{"compound": "HfNbF6", "space_group": "Fm-3m, No. 225", "method": "r²SCAN", "mean atomic volume [Å3/atom]": 17.7}
{"compound": "YGeTaO6", "space_group": "P-31c, No. 163", "system": "on the lattice of YTiTaO6", "method": "GGA-PBEsol", "elastic tensor component C33 [GPa]": 180.3, "elastic tensor component C44 [GPa]": 75.60, "polycrystalline Poisson's ratio ν (Hill average)": 0.292, "aggregate compressional wave velocity VP [km/s]": 6.173, "isotropic aggregate VS [km/s]": 3.343, "Debye temperature derived from elastic moduli [K]": 481.0}
{"compound": "Li2SnSTe2", "space_group": "P3m1, No. 156", "method": "r²SCAN", "incompressibility [GPa]": 31}
{"compound": "ZnMoO4", "space_group": "Cmcm", "method": "PET-OMat-S (machine-learned potential)", "isotropic shear modulus μ (Hill approximation) [GPa]": 29.68, "VRH Young's modulus [GPa]": 76.12, "polycrystalline Poisson's ratio ν (Hill average)": 0.282, "aggregate compressional wave velocity VP [km/s]": 4.656, "isotropic aggregate VS [km/s]": 2.564, "Debye temperature derived from elastic moduli [K]": 354.6}